Simulation summary

Q: What does r2SCAN+rVV10 give for the (100) face of monoclinic Co2SnAs in P21/c?
A: The work function is 4.57 eV.

Q: What does DFT-r2SCAN give for monoclinic Pb3Bi24ThTe12Se12S4 in Cm?
A: The net magnetization is 0.00 μB/atom.